Simulation summary

Formula & Space group & Case & Theory & Calculated band gap [eV] \\
\hline
FeNi$_{3}$Pd & P$\bar{1}$ & - & HSE12s & 0.0 \\
AsKRb$_{2}$ (11$\bar{2}$0) surface & P6$_{3}$/mmc & t$_{film}$ = 14.6 Å & HSE12s & 0.2 \\
ordered Cd$_{0.75}$Hg$_{0.25}$Se & Pmn2$_{1}$ & - & HISS & 1.5 \\
Y2Sc3SiTe5 & C2/m & - & hybrid DFT (HSE06) & 0.0 \\
Mg2Zn3S4Se & Cm & (010) surface, 5.9 Å film & DFT (PBEsol) & 2.6 \\
AgCs$_{2}$F$_{6}$Sc (110) surface & Fm$\bar{3}$m & t$_{film}$ = 12.6 Å & DFT (r2SCAN) & 3.3 \\
wolframite-type ScTaO4 & P2/c & (110) surface, 11.0 Å film & HSE03 & 4.6 \\
TiW$_{2}$ (001) surface & I4/mmm & t$_{film}$ = 14.2 Å & r²SCAN+SOC & 0.0 \\